Calculated properties

CaIn3 in Pm-3m, on the lattice of CaPb3
functional: r2SCAN
bulk modulus B: 21 GPa

LaAgZn2 in Fm-3m
functional: PBEsol+SOC
bulk modulus B: 74 GPa